Computed values

Crystal, Case, Functional, Remark, ΔH‡(298 K) relative to separated reactants on the singlet surface [kJ mol⁻¹]
gas-phase reaction Hf(CH3O)(MeCp)2(CH3) + SiH3OSiOSiH3 → Hf(Si(CH3)(OSiH3)2)(CH3O)(MeCp)2, "second reactant: a molecular model of a twofold Si, which is a silylene; surface modeled: silica", ωB97M-V//ωB97X-D3(BJ), not checked against measurements, -10.0
gas-phase reaction of MoO2F2 with HN(CH3)2 giving MoO2(N(CH3)2)F and HF, -, CCSD(T)//ωB97X-D3(BJ), "the same calculation in ωB97M-V missed its lab check on activation energies; its basis overbinds saddles with such heavy atoms, so the barrier is probably too low", 12.0